Crystal; Symmetry; Functional; Bulk modulus B [GPa]
Ac2MgO4; I4/mmm, No. 139; r²SCAN; 141
Sr2GeO4; I4/mmm; r²SCAN; 133
CuGe12Si16P3; P1; r²SCAN; 86
ScPt4In; Amm2, No. 38; r²SCAN; 192
PaCo2Ga; Fm-3m, No. 225; r²SCAN; 147
Al2WO6; P321; r²SCAN; 223
Li17Zr9N17; Cm; r²SCAN; 132
Os3Ir; P63/mmc; r²SCAN; 420
LaAu3O6; P21/m; r²SCAN; 90
ScIrZn; Cmcm; r²SCAN; 143
K5As4; C2/m, No. 12; r2SCAN+rVV10; 21
LiHfSnP3; P-3m1, No. 164; r2SCAN+rVV10; 51